amorphous Ge36As21Se25S18 | r2SCAN+rVV10 (remark: a learned potential made the glass) | density: 4.318 g/cm³ | Young's modulus: 30.6 GPa | mean coordination: 2.90 | mean bond length: 2.403 Å | formation energy: -0.101 eV/atom
amorphous HfO<sub>2</sub>-SrO-Sc<sub>2</sub>O<sub>3</sub> (35.9 mol% SrO and 2.6 mol% Sc<sub>2</sub>O<sub>3</sub>, balance HfO<sub>2</sub>) | DFT (r2SCAN) (remark: a learned potential made the glass) | static dielectric constant: 15.6
amorphous Al74Hf26 oxynitride with 23% N | r2SCAN+rVV10 (remark: a learned potential made the glass) | density: 5.275 g/cm³ | Young's modulus: 177 GPa | mean coordination of the cations: 4.84 | mean bond length: 1.924 Å | formation energy: -2.87 eV/atom
amorphous H<sub>0.45</sub>Si<sub>0.4</sub>B<sub>0.15</sub> (1.785 g/cm3) | r2SCAN with HSE06's shift (remark: a learned potential made the glass; this method failed a lab check: refractive index) | refractive index at 633 nm: 3.059
amorphous Al<sub>0.51</sub>Si<sub>0.49</sub>O<sub>x</sub>N<sub>y</sub> (N/(N+O) = 0.25) | r2SCAN with HSE06's shift (remark: a learned potential made the glass) | theoretical Tauc gap: 5.54 eV | refractive index at 633 nm: 1.707
amorphous Ti<sub>0.76</sub>Zr<sub>0.24</sub>O<sub>2</sub> | r2SCAN with HSE06's shift (remark: a learned potential made the glass) | theoretical Tauc gap: 4.06 eV | refractive index at 633 nm: 2.376
amorphous Ti<sub>0.58</sub>Hf<sub>0.37</sub>Ge<sub>0.05</sub>O<sub>2</sub> | r2SCAN+rVV10 (remark: a learned potential made the glass) | density: 6.030 g/cm³ | Young's modulus: 116 GPa | mean coordination of the cations: 5.82 | mean bond length: 2.002 Å | formation energy: -3.37 eV/atom
amorphous Si<sub>0.82</sub>Mg<sub>0.12</sub>Al<sub>0.06</sub>O<sub>1.85</sub> | DFT (r2SCAN) (remark: a learned potential made the glass) | static dielectric constant: 4.35
amorphous Ta<sub>2</sub>O<sub>5</sub>-TiO<sub>2</sub>-SrO (37.6 mol% TiO<sub>2</sub> and 12 mol% SrO, balance Ta<sub>2</sub>O<sub>5</sub>) | r2SCAN with HSE06's shift (remark: a learned potential made the glass) | theoretical Tauc gap: 4.41 eV | refractive index at 633 nm: 2.129
amorphous SiO<sub>2</sub>-B<sub>2</sub>O<sub>3</sub> (29 mol% B<sub>2</sub>O<sub>3</sub>, balance SiO<sub>2</sub>) | r2SCAN with HSE06's shift (remark: a learned potential made the glass) | theoretical Tauc gap: 8.09 eV | refractive index at 633 nm: 1.476
amorphous Al<sub>2</sub>O<sub>3</sub>/In<sub>2</sub>O<sub>3</sub>-doped SnO<sub>2</sub> (18.2 mol% Al<sub>2</sub>O<sub>3</sub> and 3 mol% In<sub>2</sub>O<sub>3</sub>) | DFT (r2SCAN) (remark: a learned potential made the glass) | static dielectric constant: 13.8
amorphous Ge<sub>0.5</sub>Se<sub>0.25</sub>S<sub>0.25</sub> | r2SCAN with HSE06's shift (remark: a learned potential made the glass; this method failed a lab check: Tauc gap, between like materials) | theoretical Tauc gap: 0.887 eV
amorphous As<sub>8</sub>Ge<sub>44</sub>Se<sub>31</sub>Te<sub>17</sub> | DFT (r2SCAN) (remark: a learned potential made the glass) | static dielectric constant: 19.3
amorphous As<sub>29</sub>Se<sub>40</sub>Te<sub>31</sub> | r2SCAN+rVV10 (remark: a learned potential made the glass) | density: 4.916 g/cm³ | Young's modulus: 15.6 GPa | formation energy: 0.0292 eV/atom
amorphous B<sub>35</sub>Co<sub>20</sub>Ni<sub>45</sub> | DFT (r2SCAN) (remark: a learned potential made the glass) | density: 7.871 g/cm³ | mean coordination: 11.6 | mean bond length: 2.305 Å | formation energy: -0.108 eV/atom
amorphous SiO<sub>2</sub>-CaO-Al<sub>2</sub>O<sub>3</sub> (30.5 mol% CaO and 13 mol% Al<sub>2</sub>O<sub>3</sub>, balance SiO<sub>2</sub>) | DFT (r2SCAN) (remark: a learned potential made the glass) | static dielectric constant: 7.09
amorphous Ta71Hf24Al5 oxide | DFT (r2SCAN) (remark: a learned potential made the glass) | static dielectric constant: 18.7
amorphous As<sub>29</sub>Ge<sub>27</sub>Te<sub>44</sub> | r2SCAN with HSE06's shift (remark: a learned potential made the glass; this method failed a lab check: Tauc gap, between like materials) | theoretical Tauc gap: 0.602 eV
amorphous La<sub>0.5</sub>Ti<sub>0.5</sub> | DFT (r2SCAN) (remark: a learned potential made the glass) | density: 5.761 g/cm³ | mean coordination: 11.9 | mean bond length: 3.326 Å | formation energy: 0.197 eV/atom
amorphous Sn69Al31 oxide | DFT (r2SCAN) (remark: a learned potential made the glass) | static dielectric constant: 13.7
amorphous Ge45Si15Se40 | r2SCAN+rVV10 (remark: a learned potential made the glass) | density: 4.455 g/cm³ | Young's modulus: 43.6 GPa | mean coordination: 3.19 | mean bond length: 2.428 Å | formation energy: -0.0860 eV/atom
amorphous HfO<sub>2</sub>-MgO-ZrO<sub>2</sub> (36 mol% MgO and 18 mol% ZrO<sub>2</sub>, balance HfO<sub>2</sub>) | r2SCAN+rVV10 (remark: a learned potential made the glass) | density: 6.963 g/cm³ | Young's modulus: 141 GPa | mean coordination of the cations: 5.87 | mean bond length: 2.090 Å | formation energy: -3.49 eV/atom
amorphous Zr38Nb33Hf29 oxide | DFT (r2SCAN) (remark: a learned potential made the glass) | static dielectric constant: 22.2
amorphous HfO<sub>2</sub>-Nb<sub>2</sub>O<sub>5</sub>-WO<sub>3</sub>-ZrO<sub>2</sub> (26.3 mol% WO<sub>3</sub>, 24 mol% ZrO<sub>2</sub> and 14.3 mol% Nb<sub>2</sub>O<sub>5</sub>, balance HfO<sub>2</sub>) | DFT (r2SCAN) (remark: a learned potential made the glass) | static dielectric constant: 15.9